Computed values

Crystal & Space group & Functional & Nearest neighbours (Si–O) [Å] & Nearest neighbours (Ge–O) [Å] \\
\hline
monoclinic GeSi2O6 & C2/c & DFT (r2SCAN) & 1.61 & 1.74 \\